First-principles data

Crystal  System  Theory  Remark  Result
pristine C54 TiSi2(001)  N atom (bonded to 2 Si and 2 Ti of the surface) of reacted NO (split into N (on Si and Ti) and O (on Si and Ti)), coverage 0.64 per nm²  r2SCAN+rVV10  the thin slab distorts; the surface is metastable, as it has a lower form; other products may be lower  distance from N to the nearest surface Si atom 1.73 Å; length of the longest bond from nitrogen to surface silicon 1.75 Å; distance from N to the nearest surface Ti atom 2.31 Å; length of the longest bond from nitrogen to surface titanium 2.46 Å; vertical distance above the highest heavy atom of the adsorbate-free surface 0.8 Å
β-Si3N4(0001) with 6.0 NH2 and 6.0 NH per nm²  surface N atom (bonded to 2 Si, and to Hf of the adsorbate; 1.4 Å below the adsorbate-free surface's top heavy atom) beside the adsorbed product of the step Hf-N-H* + WF6 → Hf-N-WF5* + HF (earlier: HfCl4 binds at N-H and loses Cl as HCl, then NH3 replaces the grafted group's Cl with NH2, releasing HCl (three times)), coverage 0.67 per nm²  r2SCAN+rVV10  the product may have lower forms  min. N-Si bond distance 1.70 Å; longest N–Si bond length 1.72 Å; substrate–adsorbate bond distance d(N–Hf) 2.17 Å